DFT results

Nb2SiC in P63/mmc, +2% biaxial strain in the (0001) plane by PET-OMAD-S (machine-learned potential) => average volume per atom 14.0 Å3/atom